{"compound": "the reaction Mo(NH)Cl* → MoNCl* + H* on Mo/N-terminated β-Mo2N(001)", "method": "rev-vdW-DF2", "N-H distance in the transition state (breaking bond) [Å]": 1.48, "magnitude of the transition state's imaginary frequency (rigid slab) [cm-1]": 1328, "net Bader charge on the adsorbate in the transition state [e]": -0.82, "zero-point correction to the forward barrier [eV]": -0.15}
{"compound": "surface dissociation step CH2NH* + * → CH2N* + H* on Al/Rh-terminated RhAl(110)", "method": "rev-vdW-DF2", "N-H distance in the transition state (breaking bond) [Å]": 1.50, "magnitude of the transition state's imaginary frequency (rigid slab) [cm-1]": 1099, "net Bader charge on the adsorbate in the transition state [e]": -0.72, "zero-point correction to the forward barrier [eV]": -0.17}
{"compound": "reaction Ti(N(CH3)2)2(NH3)(Cp)* → Ti(N(CH3)2)2(NH2)(Cp)* + H* on N/Ti-terminated TiN(100)", "method": "rev-vdW-DF2", "remark": "the barrier may be too low, as DFT didn't follow the whole path", "N-H distance in the transition state (breaking bond) [Å]": 1.39, "magnitude of the transition state's imaginary frequency (rigid slab) [cm-1]": 1249, "net Bader charge on the adsorbate in the transition state [e]": -0.63, "zero-point correction to the forward barrier [eV]": -0.17}
{"compound": "NH3* + O* -> NH2* + OH* step on the Al-terminated RuAl(100) slab", "method": "rev-vdW-DF2", "N-H distance in the transition state (breaking bond) [Å]": 1.35, "H-O distance in the transition state (forming bond) [Å]": 1.21, "magnitude of the transition state's imaginary frequency (rigid slab) [cm-1]": 969, "net Bader charge on the adsorbate in the transition state [e]": -1.73}
{"compound": "elementary step CNH2* + * → CNH* + H* on Co(0001)", "method": "rev-vdW-DF2", "N-H distance in the transition state (breaking bond) [Å]": 1.46, "magnitude of the transition state's imaginary frequency (rigid slab) [cm-1]": 1309, "net Bader charge on the adsorbate in the transition state [e]": -0.53, "zero-point correction to the forward barrier [eV]": -0.18}
{"compound": "the reaction NH3* + O* → NH2* + OH* on N-terminated ε-TaN(10-11)", "method": "rev-vdW-DF2", "N-H distance in the transition state (breaking bond) [Å]": 1.47, "H-O distance in the transition state (forming bond) [Å]": 1.16, "magnitude of the transition state's imaginary frequency (rigid slab) [cm-1]": 967, "net Bader charge on the adsorbate in the transition state [e]": -1.19, "zero-point correction to the forward barrier [eV]": -0.16}
{"compound": "CH3NHC* -> CH3NC* + H* on δ-Ni2Si(100) with Ni termination, in the b < a < c setting", "method": "rev-vdW-DF2", "N-H distance in the transition state (breaking bond) [Å]": 1.24, "magnitude of the transition state's imaginary frequency (rigid slab) [cm-1]": 912, "net Bader charge on the adsorbate in the transition state [e]": -0.18, "zero-point correction to the forward barrier [eV]": -0.21}
{"compound": "*CHNH2 → *CHNH + *H on NiSi2(111) (Si-terminated)", "method": "rev-vdW-DF2", "N-H distance in the transition state (breaking bond) [Å]": 1.49, "magnitude of the transition state's imaginary frequency (rigid slab) [cm-1]": 1013, "net Bader charge on the adsorbate in the transition state [e]": -0.85, "zero-point correction to the forward barrier [eV]": -0.20}
{"compound": "ALD surface step NH3* + O* → NH2* + OH* on Mo(110) with 10.7 nm⁻² of preadsorbed O", "system": "lateral cell area: 1.12 nm²", "method": "rev-vdW-DF2", "remark": "the layer has a lower arrangement that the search missed; the layer rearranges into a higher form than its reference, and a lower one may exist", "N-H distance in the transition state (breaking bond) [Å]": 1.44, "H-O distance in the transition state (forming bond) [Å]": 1.14, "magnitude of the transition state's imaginary frequency (rigid slab) [cm-1]": 1057, "net Bader charge on the adsorbate in the transition state [e]": -1.00, "zero-point correction to the forward barrier [eV]": -0.16}
{"compound": "reaction HMe-amd* → Me-amd* + H* on Co/Si-terminated CoSi(100)", "system": "HMe-amd: N,N'-dimethylacetamidine, Me-amd: N,N'-dimethylacetamidinate", "method": "rev-vdW-DF2", "N-H distance in the transition state (breaking bond) [Å]": 1.38, "magnitude of the transition state's imaginary frequency (rigid slab) [cm-1]": 1141, "net Bader charge on the adsorbate in the transition state [e]": -0.41, "zero-point correction to the forward barrier [eV]": -0.17}
{"compound": "step in which adsorbed NH3 and adsorbed Cl react to give adsorbed NH2 and adsorbed HCl on Al/Sc-terminated Al3Sc(111)", "method": "rev-vdW-DF2", "N-H distance in the transition state (breaking bond) [Å]": 1.75, "H-Cl distance in the transition state (forming bond) [Å]": 1.39, "magnitude of the transition state's imaginary frequency (rigid slab) [cm-1]": 183, "net Bader charge on the adsorbate in the transition state [e]": -0.88, "zero-point correction to the forward barrier [eV]": -0.14}
{"compound": "*CHNH2 → *CHNH + *H on Al3Ta(110) (Al-terminated)", "method": "rev-vdW-DF2", "N-H distance in the transition state (breaking bond) [Å]": 1.64, "magnitude of the transition state's imaginary frequency (rigid slab) [cm-1]": 1129, "net Bader charge on the adsorbate in the transition state [e]": -1.82, "zero-point correction to the forward barrier [eV]": -0.23}